DFT results

Compound	Symmetry	Case	Theory	Result
B1 Ru2 Sr1 Zn2	#123	(1 0 0) slab, SrRuB-terminated, with RuZn$_{2}$ beneath	r2SCAN meta-GGA	work function 3.12 eV
CaV$_{0.25}$Mn$_{0.75}$O$_{3}$	#62	random substitutional alloy	HSE06 hybrid DFT	theoretical band gap 1.26 eV